DFT results

TaGa2Al, (100) film, about 8 Å thick, with indium in place of the outermost aluminum
functional: PBE
workfunction: 4.18 eV

CoPtGeSi in Pmn2_1, (100) surface plane, film thickness 3.5 Å
functional: PBE
workfunction: 4.67 eV

Cu4Al3 in C2/m, (100) surface plane, film thickness 12.7 Å
functional: PW91
workfunction: 4.23 eV

HfVS4 in P2/m, sheet, 1L
functional: PBE
workfunction: 5.93 eV

SbNbSe4, Sb-site Pb (PbSb) in a sheet, biaxial strain ε_∥ = +3%, Pb doping level 25%
functional: PBE
workfunction: 5.53 eV

Mg2Si, (110) film, about 11 Å thick, with beryllium in place of the outermost magnesium
functional: HSE06
remark: doubtful: the step to a band edge, which was taken from another method's bands, may not hold here
workfunction: 5.09 eV

YCBr in C2/m, sheet, 2 layers
functional: LDA
workfunction: 4.94 eV

CaBi2 in Cmcm, (001) surface plane, film thickness 11.3 Å
functional: r2SCAN
workfunction: 3.92 eV